Simulation summary

Q: What does GGA-PBE give for BaMgOSe (Pm) (remark: doubtful: the result may have an error that comes from the set-up or the analysis)?
A: The mean distance from the Mg site to its first shell of neighbours is 2.181 Å.

Task: estimate the PET-OMat-S (machine-learned potential) result for InGa2AlP4 (Pm).
Answer: energy of formation -0.41 eV/atom

Q: What does revPBE give for ordered Mg0.75Cd0.25O (No. 8) (at 6 GPa)?
A: The calculated smallest direct gap is 1.765 eV.

Task: estimate the PBE+U result for Ba3Cr2MoO9 (P63/mmc).
Answer: largest spin moment on one atom 2.860 μB